SnGeSi2O8 in P1; HSE06; calculated band gap: 4.73 eV
tetragonal ordered Sc0.5Al0.5N in P4/mmm; r²SCAN; calculated band gap: 1.15 eV